{"compound": "CoMoGe2 (cobalt molybdenum germanide)", "space_group": "P2_1, monoclinic", "system": "(100) facet, 14.5 Å slab", "method": "GGA-PBE", "density of electronic states g(E) within roughly 0.2 eV on either side of the Fermi level [states/eV per atom]": 0.524}
{"compound": "intermetallic AuCu5", "system": "(001) thin film, ≈13-Å-thick layer, film plane {111} in the underlying cubic frame, outermost Cu exchanged for Ni", "method": "LDA", "density of electronic states g(E) within roughly 0.2 eV on either side of the Fermi level [states/eV per atom]": 1.026, "spin polarisation in the vicinity of the Fermi level [%]": -60.17, "largest local magnetic moment (spin contribution) [μ_B]": 0.519}
{"compound": "δ-WN", "space_group": "P-6m2", "system": "(11-20) surface, 5.7 Å film", "method": "GGA-PBE", "remark": "doubtful", "density of electronic states g(E) within roughly 0.2 eV on either side of the Fermi level [states/eV per atom]": 0.340}
{"compound": "MnP-type iridium monosilicide", "method": "GGA-PBE", "density of electronic states g(E) within roughly 0.2 eV on either side of the Fermi level [states/eV per atom]": 0.402}
{"compound": "rock-salt InN", "space_group": "Fm-3m", "system": "(001) surface, 7.1 Å film", "method": "PW91", "density of electronic states g(E) within roughly 0.2 eV on either side of the Fermi level [states/eV per atom]": 0.148}
{"compound": "LaCu2Si2 (lanthanum copper silicide)", "space_group": "I4/mmm, tetragonal", "system": "(100) facet, 6.2 Å slab", "method": "GGA-PBE", "density of electronic states g(E) within roughly 0.2 eV on either side of the Fermi level [states/eV per atom]": 0.534}
{"compound": "Pd2GaSb", "system": "(100) film, about 7 Å thick (on the ordered crystal's own axes)", "method": "GGA-PBE", "density of electronic states g(E) within roughly 0.2 eV on either side of the Fermi level [states/eV per atom]": 0.446}
{"compound": "Au2Ag", "space_group": "P-3m1", "method": "GGA-PBEsol", "density of electronic states g(E) within roughly 0.2 eV on either side of the Fermi level [states/eV per atom]": 0.272, "mean Fermi velocity ⟨v_F⟩ [10⁵ m/s]": 12.80}
{"compound": "MoP", "space_group": "P63/mmc", "method": "GGA-PBEsol", "density of electronic states g(E) within roughly 0.2 eV on either side of the Fermi level [states/eV per atom]": 0.431, "mean Fermi velocity ⟨v_F⟩ [10⁵ m/s]": 5.969}
{"compound": "Sr2CuO4 (strontium copper oxide)", "space_group": "I4/mmm, tetragonal", "system": "(001) facet, 6.0 Å slab", "method": "GGA-PBE", "remark": "doubtful", "density of electronic states g(E) within roughly 0.2 eV on either side of the Fermi level [states/eV per atom]": 0.363}
{"compound": "TiTaN2", "space_group": "P-3m1", "system": "(10-10) surface, 10.2 Å film", "method": "GGA-PBEsol", "density of electronic states g(E) within roughly 0.2 eV on either side of the Fermi level [states/eV per atom]": 0.491}
{"compound": "hexagonal hafnium diboride", "system": "(11-20) facet, 10.9 Å slab", "method": "GGA-PBEsol", "density of electronic states g(E) within roughly 0.2 eV on either side of the Fermi level [states/eV per atom]": 0.424}
{"compound": "TaMoN2 (tantalum molybdenum nitride)", "space_group": "P-3m1, trigonal", "method": "LDA", "density of electronic states g(E) within roughly 0.2 eV on either side of the Fermi level [states/eV per atom]": 0.395, "mean Fermi velocity ⟨v_F⟩ [10⁵ m/s]": 6.122}
{"compound": "IrGe", "space_group": "Pnma", "system": "(010) surface, 7.1 Å film", "method": "WC", "density of electronic states g(E) within roughly 0.2 eV on either side of the Fermi level [states/eV per atom]": 0.514}
{"compound": "NiAs-type chromium(II) telluride", "method": "GGA-PBE", "density of electronic states g(E) within roughly 0.2 eV on either side of the Fermi level [states/eV per atom]": 0.534, "mean Fermi velocity ⟨v_F⟩ [10⁵ m/s]": 3.769, "spin polarisation in the vicinity of the Fermi level [%]": 45.94, "largest local magnetic moment (spin contribution) [μ_B]": 3.632, "experimental value": "ordered moment 2.45 μB (NiAs type, for Cr)"}
{"compound": "CN3Ti8", "space_group": "Cmmm, orthorhombic", "system": "(100) facet, 3.5 Å slab", "method": "LDA", "density of electronic states g(E) within roughly 0.2 eV on either side of the Fermi level [states/eV per atom]": 0.988}
{"compound": "Se2Te2Ti5", "space_group": "C2/m, monoclinic", "system": "(110) facet, 13.4 Å slab", "method": "GGA-PBEsol", "density of electronic states g(E) within roughly 0.2 eV on either side of the Fermi level [states/eV per atom]": 0.949}
{"compound": "V5S4", "space_group": "I4/m", "system": "(110) surface, 18.8 Å film", "method": "AM05", "density of electronic states g(E) within roughly 0.2 eV on either side of the Fermi level [states/eV per atom]": 0.777}
{"compound": "TiPdAlAs (titanium palladium aluminum arsenide)", "space_group": "Pmn2_1, orthorhombic", "method": "GGA-PBE", "density of electronic states g(E) within roughly 0.2 eV on either side of the Fermi level [states/eV per atom]": 0.629}
{"compound": "E-phase NiSiTi", "system": "(100) facet, 9.2 Å slab", "method": "GGA-PBE", "density of electronic states g(E) within roughly 0.2 eV on either side of the Fermi level [states/eV per atom]": 0.703}
{"compound": "intermetallic CoNiAl2", "space_group": "P2_1, monoclinic", "system": "(100) facet, 9.1 Å slab", "method": "r²SCAN", "density of electronic states g(E) within roughly 0.2 eV on either side of the Fermi level [states/eV per atom]": 0.545}
{"compound": "intermetallic Ta3MoCo2", "space_group": "Fmm2, orthorhombic", "system": "(110) facet, 8.5 Å slab", "method": "r²SCAN", "density of electronic states g(E) within roughly 0.2 eV on either side of the Fermi level [states/eV per atom]": 0.989}
{"compound": "AsIIr", "space_group": "P3m1, trigonal", "system": "two-dimensional (2D) nanosheet, number of layers: 1", "method": "PBE+D3(BJ)", "density of electronic states g(E) within roughly 0.2 eV on either side of the Fermi level [states/eV per atom]": 0.856}
{"compound": "VNbC2 (vanadium niobium carbide)", "space_group": "P-6m2, hexagonal", "system": "(11-20) facet, 4.4 Å slab", "method": "r²SCAN", "remark": "doubtful", "density of electronic states g(E) within roughly 0.2 eV on either side of the Fermi level [states/eV per atom]": 0.613}